DFT results

r²SCAN+rVV10 gives an isolated ZnO(0001) slab of 7 cation planes built from the P6_3mc wurtzite phase (2×2 cell, with 2 × (OH⁻ added on the positive face and H⁺ added on the negative face), doped with 1 In for Zn and 1 N for O per 36 Å² cell, dopants in the middle layers) (remark: not checked against measurements; sensitive to the arrangement of H; its sign can depend on which middle layer the dopants took) a vacuum-level offset of the doped film minus that of the undoped film (positively polarized surface relative to negatively polarized surface) of -0.44 eV.
PBEsol predicts that the band of the antisymmetric C-H stretch of CH3 bonded to Si (6 modes per cell) at the reacting site before the step O-SiMe3* + ZrCl4 → O-ZrCl3* + SiMe3Cl (earlier: SiMe3(NMe2) binds at O-H and loses NMe2 as HNMe2) on α-cristobalite SiO2(101) with a single-silanol density of 4.9 nm⁻² (1.6 nm² supercell) (remark: not checked against measurements) has an out-of-plane IR intensity per cell of 7.8 km/mol.
r²SCAN-D4//ωB97X-D3(BJ) gives gaseous Fe(CO)5 (name: pentacarbonyliron) (remark: not checked against measurements; another form is lower in this method) a VDE of the anionic complex of weakly interacting fragments of 3.19 eV.
RPBE//rev-vdW-DF2 predicts that CH3NCH2 on the Al-terminated (110) surface of D0₂₃ ZrAl3 (remark: the same calculation in rev-vdW-DF2 missed its lab check on binding energies) has a harmonic free energy of adsorption at 10 Pa and 200 °C of 0.70 eV, a harmonic free energy of adsorption at 10 Pa and 300 °C of 0.98 eV and a harmonic free energy of adsorption at 10 Pa and 400 °C of 1.26 eV.
PBEsol gives a CuInP2S6-type monolayer of CuSbP2S6 (in a form with the mobile ion in the middle plane, moved towards the other metal, on the polar form's lattice) (remark: not checked against measurements) an energy relative to the polar phase of 113.51 meV per 10-atom cell.
r²SCAN+rVV10 predicts that the etch step HCl(g) → Cl (on 1 Al) + H (on 1 O), with the surface's O-Al and O-Al parted (HCl splitting its H-Cl bond, starting over Al and O) on amorphous Al2O3 with 7.2 F per nm² (1.11 nm² cell) (remark: a surface atom is also pulled from its site; one patch of a glass that a learned potential made; the surface is metastable, as it has a lower form; charges from the smooth valence density) has a sum of the Bader charges of the atoms from the gas phase (products adsorbed) of -0.13 e.
harmonic transition-state theory on r²SCAN+rVV10//rev-vdW-DF2 predicts that the reaction H2O2* → OOH* + H* on Ir(111) precovered with 2.5 Me-amd per nm² (1.61 nm² cell, Me-amd: N,N'-dimethylacetamidinate) (remark: the same calculation in rev-vdW-DF2 missed its lab check on clean surfaces' barriers) has a log10 k_fwd (s⁻¹) at 200 °C of 9.2, a log10 k_fwd (s⁻¹) at 300 °C of 9.6 and a log10 k_fwd (s⁻¹) at 400 °C of 9.9.
optB88-vdW//rev-vdW-DF2 gives the reaction N2H4* → 2 NH2* on Rh(111) precovered with 2.5 Me-amd per nm² (1.57 nm² cell, Me-amd: N,N'-dimethylacetamidinate) (remark: the same calculation in rev-vdW-DF2 missed its lab check on clean surfaces' barriers; the clean surface's cell may differ in width) a change in apparent activation energy relative to the clean surface, both measured from the gas phase of 0.40 eV.